We ran DFT (PBEsol) on the band of the antisymmetric C-H stretch of CH3 bonded to N (the higher in wavenumber of 2 such; one mode per cell) at the reacting site after the step SiMe3(NMe2) → SiMe3* + NMe2* on bare low-quartz SiO$_2$(0001) closed by Si-O-Si bridges (A$_{cell}$ = 1.4 nm²) (remark: the product may have lower forms) and found that its average bond length for the stretching mode is 1.100 Å.